First-principles data

Calculations on the (110) surface of RhAuCu2 (P4/mmm) (5.8 Å film) with GGA-PBEsol yield a N(E) within ~0.2 eV of EF of 1.208 states/eV per atom.
With HSE06, we obtain for AgCu6 (110) (Immm, No. 71) (10.5 Å film) a N(E) within ~0.2 eV of EF of 0.257 states/eV per atom.
Calculations on CaRhSi (101) (P4/nmm, No. 129) (14.0 Å film) with GGA-PBEsol yield a N(E) within ~0.2 eV of EF of 0.607 states/eV per atom.
With GGA-PBEsol, we obtain for Ca2W2N5 (C2/m, No. 12) a N(E) within ~0.2 eV of EF of 0.187 states/eV per atom.
With SOGGA, we obtain for CaRh2Ge2 (100) (P4/nmm, No. 129) (8.4 Å film) a N(E) within ~0.2 eV of EF of 0.428 states/eV per atom.
Calculations on NbNiSi2 (100) (P4/nmm, No. 129) (7.1 Å film) with HISS yield a N(E) within ~0.2 eV of EF of 0.236 states/eV per atom, a spin polarization P close to the Fermi level of -43.74 % and a maximum atom-resolved spin moment of 0.700 μ_B.
With GGA-PBEsol, we obtain for PdAgZn2 (110) (P4/mmm, No. 123) (6.0 Å film) (remark: doubtful) a N(E) within ~0.2 eV of EF of 0.416 states/eV per atom.
Calculations on the (100) surface of CoNiInSb (P21) (9.7 Å film) with r²SCAN yield a N(E) within ~0.2 eV of EF of 0.817 states/eV per atom.